{"compound": "PtB", "space_group": "P-3m1", "method": "time-dependent LDA", "TDDFT principal electron energy-loss peak position [eV]": 29.7}
{"compound": "willemite-II Si₃N₄", "method": "time-dependent r2SCAN", "TDDFT principal electron energy-loss peak position [eV]": 25.1}
{"compound": "Ru₂H", "space_group": "P-31m", "method": "time-dependent LDA", "TDDFT principal electron energy-loss peak position [eV]": 30.8}
{"compound": "Tc₅Si₃", "space_group": "I4/mcm", "method": "time-dependent r2SCAN", "TDDFT principal electron energy-loss peak position [eV]": 24.6}